Computed values

Calculations on Ba<sub>2</sub>ZrSnO<sub>6</sub> [P4/mmm] (+1% (001) biaxial strain, out-of-plane dimension fixed) with DFT-PBEsol (remark: without LO-TO splitting) yield a highest Γ-point phonon frequency of 700 cm^-1.
With PET-OMat-S (machine-learned potential), we obtain for AgGaV<sub>2</sub>O<sub>6</sub> [P4/mmm] (remark: without LO-TO splitting) a highest Γ-point phonon frequency of 621 cm^-1.